First-principles data

| compound | symmetry | system | functional | remark | net magnetic moment μ [μB per atom] |
|---|---|---|---|---|---|
| Ba2RuNbO6 | I4/mmm | - | HSE06 | - | 0.10 |
| CaMn2Sb2 | P-3m1 | - | N12 | not the ground state | 0.93 |
| GdVO4 | I41/amd | - | HSE06 | - | 1.17 |
| Ba2IrScO6 | Fm-3m | - | PBEsol | - | 0.17 |
| CdMnTe2 | Cm | - | mBJ | - | 0.00 |
| VPtAl | P63/mmc | on the lattice of MnPtAl | LAK | - | 0.78 |
| RhCoRu2Ni2 | Cm | - | PBEsol | - | 0.33 |
| MnNF | Pmn21 | - | LDA | - | 0.00 |
| TaTiCo6 | I4mm | - | vdW-DF | - | 0.58 |
| GdNbO4 (gadolinium orthoniobate) | C2/c | +1% biaxial strain in the (001) plane | r2SCAN | - | 1.17 |
| SrOsF6 | R-3 | on the lattice of BaOsF6 | r2SCAN-L | - | 0.25 |
| MnRu2Li | Fm-3m | - | LDA | not the ground state | 0.00 |